Calculated properties

compound	case	method	remark	lower limit of log10 of the uptake rate on Cu(111) over that on SiO2 (150 °C)	lower limit of log10 of the uptake rate on Cu(111) over that on SiO2 (250 °C)	lower limit of log10 of the uptake rate on Cu(111) over that on SiO2 (350 °C)	upper limit of log10 of the uptake rate on Cu(111) over that on SiO2 (150 °C)	upper limit of log10 of the uptake rate on Cu(111) over that on SiO2 (250 °C)	upper limit of log10 of the uptake rate on Cu(111) over that on SiO2 (350 °C)
bare Cu(111) versus amorphous SiO2 with 4.1 OH per nm²	initial uptake of dicarbonyl(methylcyclopentadienyl)(nitrosyl)molybdenum with no inhibitor, precursor at 10 Pa	transition-state theory on rev-vdW-DF2//r2SCAN+rVV10 (no better than guessing on published processes)	this method missed its lab check on sticking probabilities; first steps on ideal surfaces, not a film's selectivity; one patch of a glass that a learned potential made; the limits are for a further step that takes 1 s or no time; the slab has a lower form; this approach missed its lab check on selectivity	11.3	6.6	5.0	12.5	10.1	8.5